Q: What does r2SCAN+D3(BJ)-ATM give for S substituting for O (3-fold site) in Rb2H2SeO2Cl4 (Cmc21) (1 in 8) (remark: doubtful: it includes the strain energy of another functional's geometry)?
A: The substitutional energy is 1.95 eV.

Q: What does HSE06 give for the (100) facet of tetragonal SrCu$_2$SiS$_4$ (I-42m) (film thickness 12.3 Å)?
A: The ⟨d$_{NN}$⟩ is 2.285 Å, the z$_{max}$ − z$_{min}$ of the slab's atomic positions is 12.30 Å and the smallest interatomic separation is 2.116 Å.

Q: What does HSE06 give for BaHg2 (Imma)?
A: The DOS near E$_F$ (about ±0.4 eV) is 0.635 states/eV per atom.

Q: What does SevenNet-0 (machine-learned potential) give for orthorhombic magnesium nickel phosphide (MgNi$_5$P$_2$) (Immm) (remark: without LO-TO splitting)?
A: The highest Γ-point phonon frequency is 384 cm^-1.

Task: estimate the HSE06 result for a Mn-for-Ti substitution (site 2 of 3) in trigonal titanium germanide (Ti$_{10}$Ge$_7$) (P-31m) (substitution level 1/20).
Answer: DOS near E$_F$ (about ±0.4 eV) 0.437 states/eV per atom, spin polarization around the Fermi energy 2.34 %, total spin magnetic moment of the cell 2.018 μ_B and highest spin magnetic moment among all atomic sites 3.973 μ_B

Task: estimate the HISS result for the (110) facet of tetragonal ordered Mg$_{2.5}$Zn$_{0.5}$Ga$_2$ (P4/mmm) (film thickness 9.3 Å).
Answer: DOS near E$_F$ (about ±0.2 eV) 0.323 states/eV per atom

Q: What does LDA give for rhombohedral Sb$_{13}$SeTe$_{21}$ (R3) (remark: doubtful: the moment doesn't fit the electron count, so bands are partly filled on this k-mesh)?
A: The highest spin magnetic moment among all atomic sites is 0.081 μ_B.

Task: estimate the r2SCAN+D3(BJ) result for tetragonal intermetallic Sr$_4$Ag (I4/m).
Answer: atomic volume 43.8 Å^3/atom

Q: What does HSE06 give for the (010) facet of monoclinic intermetallic PdGa$_3$Sn (P2$_1$/m) (film thickness 5.8 Å)?
A: The computed E$_{gap}$ is 0.00 eV.

Task: estimate the GGA-PBEsol result for orthorhombic intermetallic VW (Cmmm).
Answer: atomic volume 14.3 Å^3/atom

Q: What does HSE06 give for a S-for-Te substitution (site 1 of 3) in trigonal tin telluride (Sn$_4$Te$_5$) (P-3m1) (5% S-doped)?
A: The DOS near E$_F$ (about ±0.4 eV) is 0.380 states/eV per atom.

Task: estimate the vdW-DF3-opt2 result for tetragonal ordered Al$_{0.5}$In$_{0.5}$N (P4/mmm).
Answer: bulk modulus 203 GPa

Q: What does PET-MAD-S 1.6 (machine-learned potential) give for an Al-for-In substitution (site 3 of 5) in monoclinic intermetallic Au$_4$In$_5$Sn$_3$ (Cm) (substitution level 1/15)?
A: The substitutional energy is 0.04 eV.

Q: What does mBEEF give for Ir2CoPtGe4Si4 (P2/m)?
A: The DOS near E$_F$ (about ±0.4 eV) is 0.284 states/eV per atom and the formation energy referenced to the R-3m phases of IrPtGe$_2$Si$_2$ and IrCoGe$_2$Si$_2$ is 3.557 meV/atom.

Q: What does GGA-PBEsol give for a Ga-for-In substitution in rhombohedral scandium indium selenide (Sc$_2$InSe) (R-3m) (substitution level 1/7)?
A: The DOS near E$_F$ (about ±0.4 eV) is 0.503 states/eV per atom.

Task: estimate the r²SCAN result for Ga5AlN5As (Cm).
Answer: DOS near E$_F$ (about ±0.4 eV) 0.036 states/eV per atom